DFT results

| Compound | Symmetry | Method | Heat of formation [eV/atom] |
|---|---|---|---|
| Ta3Ge | Cmcm, #63 | DFT-r2SCAN | -0.3 |
| Ca4N2F | P4/mmm, #123 | DFT-r2SCAN | -1.5 |
| CdBrCl | R3m, #160 | HSE06+D3 | -1.1 |
| La3SnO6 | R-3, #148 | DFT-r2SCAN | -3.1 |